DFT-PBEsol gives CsRb₃Se₆ (cesium rubidium selenide) (Cm) a shortest Rb–neighbor distance in the first coordination shell of 3.395 Å and a maximum first-shell bond length around rubidium of 3.946 Å.
DFT-PBEsol gives Rb₂CaHfSe₄ (rubidium calcium hafnium selenide) (C2/m) a shortest Rb–neighbor distance in the first coordination shell of 3.339 Å and a maximum first-shell bond length around rubidium of 3.399 Å.